DFT results

| Compound | Case | Method | Remark | Binding energy (positive if bound) relative to interstitial F 6.3 Å into the amorphous InGaZnO4 (Fermi level at the VBM of amorphous InGaZnO4) [eV] |
|---|---|---|---|---|
| O-deficient site (V_O) with added F close to the a-Al₂O₃/a-InGaZnO₄ interface | 2.4 angstroms inside the InGaZnO₄ (amorphous) from interface 1 | DFT-HSE06 | one site in one model; a nearby site is lower; a lower state of another sort isn't counted; a lower structure may be missing; not checked against measurements | 2.12 |